Computed values

We ran DFT (r2SCAN) on SrLa2Ta2N6 [I4/mmm] and found that its formation energy is -1.53 eV per atom.
When kesterite Cu2ZnGeTe4 is calculated with hybrid DFT (HSE06), the formation energy is -0.31 eV per atom.
When CaSc8In23 [P4/mmm] is calculated with DFT (r2SCAN), the formation energy is -0.40 eV per atom.
We ran DFT (r2SCAN) on Gd4O4(BO3)Cl [P21/c] and found that its formation energy is -3.50 eV per atom.